Simulation summary

ωB97M-V without VV10//ωB97X-D3(BJ) predicts that gaseous W(NtBu)2 (name: bis(tert-butylimido)tungsten) (remark: not checked against measurements; spin-contaminated) has a rotationally averaged electronic polarisability in the static limit of 26.8 Å³.
ωB97M-V without VV10//ωB97X-D3(BJ) predicts that gaseous IrMe(CO)2 (name: dicarbonyl(methyl)iridium) (remark: not checked against measurements) has a rotationally averaged electronic polarisability in the static limit of 12.3 Å³.